CdCu2GeTe4 in I-42m, tetragonal / PET-OMAD-S (machine-learned potential) / lowest optical-branch frequency at the BZ center (negative for an imaginary mode) 41.86 cm⁻¹
Ti3Se4Te2 in P3m1, trigonal, same cell size and shape as Hf3Se4Te2 / r2SCAN+D3(BJ) / lowest optical-branch frequency at the BZ center (negative for an imaginary mode) 14.35 cm⁻¹
Ga2AgLiTe4 in I-4, tetragonal, uniaxially strained by +1.2% along [110] / DFT-r2SCAN / lowest optical-branch frequency at the BZ center (negative for an imaginary mode) 38.80 cm⁻¹
AlPt2Ti in Fm-3m, cubic / PET-OMAD-S (machine-learned potential) / lowest optical-branch frequency at the BZ center (negative for an imaginary mode) -29.76 cm⁻¹
AlRuW in P3_112, trigonal / DFT-HSE06 / lowest optical-branch frequency at the BZ center (negative for an imaginary mode) 80.48 cm⁻¹
Sn2Sr4TeSe5 in C2/m, monoclinic, same cell size and shape as Ca4Sn2TeSe5 / DFT-PBEsol / lowest optical-branch frequency at the BZ center (negative for an imaginary mode) 60.97 cm⁻¹
FeSi2 in Fm-3m, cubic, +2.4% isotropic strain within the (001) plane / DFT-PBEsol / lowest optical-branch frequency at the BZ center (negative for an imaginary mode) 287.4 cm⁻¹
Ga2Al3InN6 in Cm, monoclinic / DFT-r2SCAN / lowest optical-branch frequency at the BZ center (negative for an imaginary mode) 144.3 cm⁻¹ / one-third of the trace of the high-frequency dielectric tensor 5.015 / directionally averaged long-wavelength refractive index 2.239
Al3Ga4As3Sb4 in R3m, rhombohedral, same cell size and shape as Ga4Al3P3Sb4 / PET-OMAD-S (machine-learned potential) / lowest optical-branch frequency at the BZ center (negative for an imaginary mode) 27.76 cm⁻¹
Zn6TiO8 in Fm-3m / rigid-ion Morse (force field) / lowest optical-branch frequency at the BZ center (negative for an imaginary mode) 94.15 cm⁻¹
Si4GeSn3 in R3m, rhombohedral, -2% isotropic strain within the (0001) plane / DFT-r2SCAN / lowest optical-branch frequency at the BZ center (negative for an imaginary mode) 35.40 cm⁻¹
Al2Ti5 in C2/m, monoclinic, 6 GPa / DFT-PBEsol / lowest optical-branch frequency at the BZ center (negative for an imaginary mode) 164.4 cm⁻¹
Mg6Ga3Si2Ge in C2, -0.8% biaxial strain in the (001) plane / DFT-r2SCAN / lowest optical-branch frequency at the BZ center (negative for an imaginary mode) 84.34 cm⁻¹
Y4SbP2Se in P2/m, monoclinic, same cell size and shape as Y4AsP2Se / DFT-PBEsol / lowest optical-branch frequency at the BZ center (negative for an imaginary mode) 92.81 cm⁻¹
AuScO2 in P6_3/mmc, hexagonal, -0.5% isotropic strain within the (0001) plane / DFT-PBEsol / lowest optical-branch frequency at the BZ center (negative for an imaginary mode) 46.19 cm⁻¹ / direction-averaged lattice contribution to the thermal conductivity at 300 K 11.97 W/mK / κL (⊥ c, 300 K) 10.63 W/mK / lattice thermal conductivity κL along c at 300 K 14.67 W/mK / Tr(κL)/3 at 300 K with zero isotopic mass variance 11.98 W/mK
GaAlIn2P2Sb2 in Cm, monoclinic, -2.4% isotropic strain within the (010) plane / DFT-HSE06 / lowest optical-branch frequency at the BZ center (negative for an imaginary mode) 43.70 cm⁻¹
MoSi2-type AlAu2 / vdW-DF3-opt2 / lowest optical-branch frequency at the BZ center (negative for an imaginary mode) 85.89 cm⁻¹
In3Pd2 in P-3m1, trigonal, -0.8% isotropic strain within the (0001) plane / HSE03 / lowest optical-branch frequency at the BZ center (negative for an imaginary mode) 89.58 cm⁻¹
AlIrOsZr in F-43m, cubic / DFT-PBEsol / lowest optical-branch frequency at the BZ center (negative for an imaginary mode) 172.0 cm⁻¹ / direction-averaged lattice contribution to the thermal conductivity at 300 K 16.82 W/mK / Tr(κL)/3 at 300 K with zero isotopic mass variance 17.37 W/mK
RbBe4As3 in P4/mmm / DFT-r2SCAN / lowest optical-branch frequency at the BZ center (negative for an imaginary mode) 71.55 cm⁻¹ / direction-averaged lattice contribution to the thermal conductivity at 300 K 5.360 W/mK / κL (⊥ c, 300 K) 7.133 W/mK / lattice thermal conductivity κL along c at 300 K 1.815 W/mK / Tr(κL)/3 at 300 K with zero isotopic mass variance 5.381 W/mK
AlIn4Sb5 in R3m, rhombohedral / DFT-PBEsol / lowest optical-branch frequency at the BZ center (negative for an imaginary mode) 25.15 cm⁻¹ / direction-averaged lattice contribution to the thermal conductivity at 300 K 9.697 W/mK / κL (⊥ c, 300 K) 10.86 W/mK / Tr(κL)/3 at 300 K with zero isotopic mass variance 9.754 W/mK
ZnAuGe in F-43m, cubic / SevenNet-l3i5 (machine-learned potential) / lowest optical-branch frequency at the BZ center (negative for an imaginary mode) 98.59 cm⁻¹
Tl2NaKCl4 in P2/m, monoclinic, same cell size and shape as KNaTl2Br4 / DFT-r2SCAN / lowest optical-branch frequency at the BZ center (negative for an imaginary mode) -34.20 cm⁻¹ / one-third of the trace of the high-frequency dielectric tensor 2.852 / directionally averaged long-wavelength refractive index 1.689
Cu8Ag in I4/mmm, tetragonal, +2.4% isotropic strain within the (001) plane / EAM (force field) / lowest optical-branch frequency at the BZ center (negative for an imaginary mode) 60.64 cm⁻¹